Computed values

* Pd4GeSi3 (No. 6), uniaxial strain ∥ [100]: +1%: MACE-MPA-0 (machine-learned potential) elastic strain energy 0.697 meV per atom, σ (uniaxial, tension positive) 1.468 GPa
* CdMnSe2 (No. 166): RPBE (remark: doubtful: it includes the strain energy of another functional's geometry) formation energy per atom -0.42 eV atom⁻¹
* In4Ga2P3As3 (No. 8), uniaxial strain ∥ [001]: -1.5%: HSE06@PBE calculated energy band gap 0.99 eV
* Pb2SSe, isolated sheet, strained +1% along both in-plane axes: vdW-DF-cx calculated energy band gap 1.39 eV
* AgBSi (P63/mmc), at 5 GPa: GGA-PBEsol volume 13.2 A^3/atom
* InGa3O6 (R3), +1% biaxial strain in the (0001) plane: PET-OMAD-S (machine-learned potential) volume 10.5 A^3/atom
* ZrTaSnSe6 (No. 156), uniaxial strain ∥ [11-20]: -0.5%: r2SCAN+D3(BJ) lattice parameter a 3.701 Å, cell parameter along the c axis 18.63 Å, density ρ 6.520 g/cm³, mean distance to the closest neighbouring atom 2.659 Å, min. Ta–1NN distance 2.632 Å, maximum distance from Ta to its first-shell neighbors 2.636 Å
* LaBi2 (Cmce), +1% biaxial strain in the (010) plane: GGA-PBEsol lattice parameter a 6.618 Å, lattice constant b 6.421 Å, cell parameter along the c axis 18.23 Å, density ρ 9.546 g/cm³, mean distance to the closest neighbouring atom 3.185 Å, min. La–1NN distance 3.260 Å
* Ba3Mo2O7 (No. 139), in the Ba3Zr2O7 lattice: GGA-PBEsol mean distance to the closest neighbouring atom 2.244 Å, average distance from the Mo site to its 6 nearest neighbors 2.063 Å
* Mo4S4Se3Te (No. 6): rev-vdW-DF2 volume 19.8 A^3/atom
* Bi2S3, isolated sheet, +6% uniaxial strain along the shortest lattice vector, other dimensions fixed: LDA calculated min. direct gap 1.137 eV
* Fe2CoPt (No. 25), biaxially strained by +0.8% in the (001) plane: GGA-PBE calculated energy band gap 0.00 eV
* Sn3Si5 (No. 160): MACE-MPA-0 (machine-learned potential) C44 23.01 GPa, polycrystalline Poisson's ratio ν (Hill average) 0.339, estimated Vickers hardness (empirical correlation) 3.870 GPa, longitudinal sound speed in the polycrystalline material 5.120 km/s, transverse elastic wave velocity in the polycrystal 2.527 km/s, Debye temperature from elastic wave velocities 286.3 K
* Zn3S2Se (R3): GGA-PBEsol formation energy per atom -0.75 eV atom⁻¹
* InGaTe2, sheet: HSE06@PBE calculated energy band gap 1.93 eV
* TaRuRhCo (No. 47), pressure: 7.5 GPa: WC average DOS within approximately ±0.2 eV of the Fermi level 0.912 states/eV per atom, mean carrier speed at the Fermi energy 3.831 10⁵ m/s